Si-N bond breaking by H3PO4 + H3O⁺ (aqueous, SiO_xN_y cluster model Si(OSiH3)(NH2)2-NHSiH3), reactants plus 3 explicit H2O, preformed etchant complex conc. 1 M, associative mechanism | ωB97M-V/SMD//B3LYP-D4 (remark: this method missed its lab check) | electronic energy of the sixth intermediate relative to the separated reactants (adduct): -217.1 kJ/mol | electronic energy of the seventh transition state relative to the separated reactants (Si-N breaks): -175.1 kJ/mol | electronic energy of the post-reactive complex measured from the reactants at infinite separation: -225.1 kJ/mol